Compound; Case; Theory; Distance between Nb and its nearest O neighbour [Å]; k_stretch(Nb–O) for the nearest O [eV/Å²]; Interatomic distance r(Nb–O) to the 2nd through 3rd closest O atoms [Å]; Bond-stretching force constant between niobium and each of its 2nd to 3rd closest oxygen atoms [eV/Å²]; Distance between Nb and its 4th closest O neighbour [Å]; Nb–O stretching force constant for the 4th nearest O atom [eV/Å²]
monoclinic Ga₂O₃; niobium substituting for gallium, six-fold coordinated Ga site, charge +1, 1 unpaired spin; DFT-PBEsol; 1.97; 10.2; 2.00; 10.5; 2.05; 5.9